[a collision-limit estimate on ωB97M-V//PBE0-D3(BJ)] gas-phase reaction Co(CO)2(NO)(OH2) → Co(CO)2(NO) + H2O (remark: not checked against measurements; spin-contaminated): upper bound on log10(k∞/s⁻¹) at 200 °C = 11.2, upper bound on log10(k∞/s⁻¹) at 300 °C = 12.2, upper bound on log10(k∞/s⁻¹) at 400 °C = 12.9
[a collision-limit estimate on r2SCAN-D4//PBE0-D3(BJ)] gas-phase reaction Mo(OEt)5 → Mo(OEt)4 + OEt (remark: not checked against measurements): upper bound on log10(k∞/s⁻¹) at 200 °C = -13.4, upper bound on log10(k∞/s⁻¹) at 300 °C = -7.4, upper bound on log10(k∞/s⁻¹) at 400 °C = -3.2
[a collision-limit estimate on PBE0-D3(BJ)] gas-phase reaction Zr(iPr)(OMe)3 → Zr(OMe)3 + iPr (remark: not checked against measurements): upper bound on log10(k∞/s⁻¹) at 200 °C = -7.1, upper bound on log10(k∞/s⁻¹) at 300 °C = -2.3, upper bound on log10(k∞/s⁻¹) at 400 °C = 1.0
[a collision-limit estimate on ωB97M(2)//PBE0-D3(BJ)] the gas-phase reaction Y(OMe)3 → Y(OMe)2 + OMe (remark: not checked against measurements): upper bound on log10(k∞/s⁻¹) at 200 °C = -32.3, upper bound on log10(k∞/s⁻¹) at 300 °C = -23.6, upper bound on log10(k∞/s⁻¹) at 400 °C = -17.5
[a collision-limit estimate on ωB97M-V//PBE0-D3(BJ)] the gas-phase reaction MgCpI → MgCp + I (remark: not checked against measurements): upper bound on log10(k∞/s⁻¹) at 200 °C = -21.5, upper bound on log10(k∞/s⁻¹) at 300 °C = -14.9, upper bound on log10(k∞/s⁻¹) at 400 °C = -10.2
[a collision-limit estimate on r2SCAN-D4//PBE0-D3(BJ)] gas-phase reaction SeCl(OtBu) → SeCl + OtBu (remark: not checked against measurements): upper bound on log10(k∞/s⁻¹) at 200 °C = -6.2, upper bound on log10(k∞/s⁻¹) at 300 °C = -1.9, upper bound on log10(k∞/s⁻¹) at 400 °C = 1.2
[a collision-limit estimate on ωB97M-V//PBE0-D3(BJ)] gas-phase reaction BH3(CO) → BH3 + CO (remark: not checked against measurements): upper bound on log10(k∞/s⁻¹) at 200 °C = 5.3, upper bound on log10(k∞/s⁻¹) at 300 °C = 7.3, upper bound on log10(k∞/s⁻¹) at 400 °C = 8.8
[a collision-limit estimate on ωB97M-V//PBE0-D3(BJ)] gas-phase reaction Rh(CO)3(NO) → Rh(CO)2(NO) + CO (remark: not checked against measurements): upper bound on log10(k∞/s⁻¹) at 200 °C = 9.6, upper bound on log10(k∞/s⁻¹) at 300 °C = 11.1, upper bound on log10(k∞/s⁻¹) at 400 °C = 12.2
[a collision-limit estimate on ωB97M(2)//PBE0-D3(BJ)] gas-phase reaction GaCl2(StBu) → GaCl2 + StBu (remark: not checked against measurements): upper bound on log10(k∞/s⁻¹) at 200 °C = -16.8, upper bound on log10(k∞/s⁻¹) at 300 °C = -10.4, upper bound on log10(k∞/s⁻¹) at 400 °C = -6.0
[a collision-limit estimate on PBE0-D3(BJ)] the gas-phase reaction AgBr → Ag + Br (remark: not checked against measurements): upper bound on log10(k∞/s⁻¹) at 200 °C = -15.2, upper bound on log10(k∞/s⁻¹) at 300 °C = -10.0, upper bound on log10(k∞/s⁻¹) at 400 °C = -6.4
[a collision-limit estimate on ωB97M(2)//PBE0-D3(BJ)] gas-phase reaction HfMe → Hf + Me (remark: not checked against measurements; spin-orbit coupling is treated only roughly): upper bound on log10(k∞/s⁻¹) at 200 °C = -14.1, upper bound on log10(k∞/s⁻¹) at 300 °C = -9.0, upper bound on log10(k∞/s⁻¹) at 400 °C = -5.3
[a collision-limit estimate on r2SCAN-D4//PBE0-D3(BJ)] gas-phase reaction Si(nPr)(NMe2)3 → Si(NMe2)3 + nPr (remark: not checked against measurements): upper bound on log10(k∞/s⁻¹) at 200 °C = -15.5, upper bound on log10(k∞/s⁻¹) at 300 °C = -9.1, upper bound on log10(k∞/s⁻¹) at 400 °C = -4.6